DFT results

TASK on r²SCAN+rVV10 geometries predicts that a shorted capacitor of wurtzite Al0.67Sc0.33N (0001) on Mo(110) and under Ru(0001) (8 cation planes thick, ordered alloy with zigzag chains of the rarer cation, bcc Mo and hcp Ru strained to fit the film, abrupt single-domain model, polarized away from the top interface) (remark: the same calculation in HSE06 missed its lab check) has a Schottky barrier for electrons ΦBn (P away from the contact) of 1.98 eV, an electron Schottky barrier height with polarization pointing toward the interface of 1.73 eV, an EF − EV at the interface that the polarisation points away from of 1.92 eV and a Schottky barrier for holes ΦBp (P toward the contact) of 2.17 eV.
spin-polarized r²SCAN+rVV10 on geometries relaxed without spin predicts that a shorted capacitor of polar (Pca21) Hf0.5Zr0.5O2 (001) on Ti-ended TiN(111) and under Ta(110) (8 cation planes thick, ordered alloy, rock-salt TiN and bcc Ta strained to fit the film, abrupt single-domain model, polarization counted from cubic fluorite, polarized toward the top interface) (remark: the same calculation in HSE06 missed its lab check) has a Schottky barrier for electrons ΦBn (P away from the contact) of 0.98 eV, an electron Schottky barrier height with polarization pointing toward the interface of 1.71 eV, an EF − EV at the interface that the polarisation points away from of 3.65 eV and a Schottky barrier for holes ΦBp (P toward the contact) of 2.92 eV.